[LAK on r2SCAN geometries] reduced-density amorphous InGaZnO4 (ρ = 5.24 g cm⁻³), Ga atom (bonded to 4 O; 3.87 Å from the defect) at an O vacancy holding one H (charge +1; as H on metal; the missing O was bonded to 2 Ga and 1 Zn; nearest metals Ga at 1.8 Å, Ga at 2.1 Å, Zn at 2.7 Å, In at 3.6 Å and In at 3.9 Å) (remark: such values missed their lab check; a learned potential made the glass; the sign means little, as η is near 1): quadrupole interaction constant C_Q of the ⁷¹Ga nucleus = 16.8 MHz